When Naᵢ in corundum-type gallia is calculated with HSE06 + a hydrogenic model with r2SCAN's band mass (remark: a lower state may be missing; the host's gap may be too narrow; this method missed its lab check), the (+/0) level relative to the valence band maximum is 4.62 eV and the (+/0) level's depth below the conduction band minimum is 0.02 eV. We ran r2SCAN+rVV10 on polar orthorhombic (Pca21) ZrO2 with Sc on 3.12% of the cation sites and Ta on 3.12% of the cation sites (stress-free, one quasi-random Zr30ScTaO64 cell) and found that its ⟨Z*⟩ of Sc is 4.09 e, its ⟨Z*⟩ of Zr is 5.38 e, its ⟨Z*⟩ of Ta is 6.32 e and its ⟨Z*⟩ of O is -2.68 e. When oxygen vacancy (V_O) close to the interface between amorphous HfO₂ and amorphous SiO₂ (3.1 Å into the amorphous SiO2 from interface 1, at a site bonded to 2 Si, Fermi level at the VBM of amorphous HfO2, against O2 molecules) is calculated with HSE06 (remark: one site in one model; not checked against measurements), the formation energy, charge state +2 is 0.48 eV, the formation energy, charge state +1 is 3.69 eV, the formation energy, charge state 0 is 6.01 eV, the formation energy, charge state -1 is 11.01 eV and the formation energy, charge state -2 is 16.51 eV. We ran HSE06 on r2SCAN geometries on a Ga atom (bonded to 4 O; 2.86 Å from the defect) at interstitial H (charge -1; as a hydroxyl; nearest metals Zn at 2.4 Å, Zn at 2.5 Å, Ga at 2.8 Å, Ga at 2.9 Å and Zn at 2.9 Å) in amorphous indium gallium zinc oxide with an atomic ratio of In:Ga:Zn = 1:3:6 (remark: such values missed their lab check; a learned potential made the glass; it may ionize in a larger cell; metals trap two of the electrons, and in HSE06 such forms are almost never as stable as charge +1) and found that its NQCC C_Q for Ga-71 is 19.1 MHz.